First-principles data

| formula | space group | system | functional | remark | result |
|---|---|---|---|---|---|
| Ru | Fm-3m | slip by 1/6[11-2] on (111), 2% biaxial compressive strain in the plane | PBEsol on r²SCAN geometries | not checked against measurements | unstable stacking fault energy (relaxed only along the normal) 644 mJ/m²; fault energy after the whole slip (relaxed only along the normal) -432 mJ/m² |
| GaAs | F-43m | slip by 1/2[1-10] on (111), shuffle set, n = 2×10²⁰ cm⁻³ | HSE06 on r²SCAN geometries | not checked against measurements | unstable stacking fault energy (relaxed only along the normal) 1278 mJ/m² |
| Al3Sc | Pm-3m | slip by 1/2[1-10] on (111), cut at d = 2.38 Å, in-plane biaxial strain ε_∥ = −2% (tension positive) | RPBE on r²SCAN geometries | not checked against measurements | unstable stacking fault energy (also relaxed sideways) 607 mJ/m² |
| BP | F-43m | slip by 1/2[1-10] on (111), on the shuffle plane | r2SCAN | not checked against measurements | unstable stacking fault energy (relaxed only along the normal) 3733 mJ/m²; fraction of the slip at the energy's maximum (relaxed only along the normal) 0.5; greatest restoring stress (relaxed only along the normal) 40.48 GPa |
| TaAl3 | I4/mmm | slip by 1/2[11-1] on (112), between atomic planes 2.29 Å apart | LDA on r²SCAN geometries | not checked against measurements | unstable stacking fault energy (relaxed only along the normal) 1823 mJ/m² |
| ZrSi2 | Cmcm | slip by [100] on (010), slip between adjacent atomic layers 1.54 Å apart, cell setting with c < a < b | r2SCAN | not checked against measurements; this method probably overstates the magnetism | unstable stacking fault energy (relaxed only along the normal) 2224 mJ/m²; fraction of the slip at the energy's maximum (relaxed only along the normal) 0.5; greatest restoring stress (relaxed only along the normal) 23.77 GPa |
| CuBe | Pm-3m | slip by [001] on (100) | r2SCAN | not checked against measurements | unstable stacking fault energy (relaxed only along the normal) 1802 mJ/m²; fraction of the slip at the energy's maximum (relaxed only along the normal) 0.5; greatest restoring stress (relaxed only along the normal) 21.07 GPa |
| ZnO | P6_3mc | slip by 1/3[1-100] on (0001), glide set, electron-doped to 10×10²⁰ e⁻/cm³ | r2SCAN | not checked against measurements | unstable stacking fault energy (relaxed only along the normal) 1004 mJ/m²; fraction of the slip at the energy's maximum (relaxed only along the normal) 0.5; greatest restoring stress (relaxed only along the normal) 17.68 GPa; fault energy after the whole slip (relaxed only along the normal) 58.2 mJ/m² |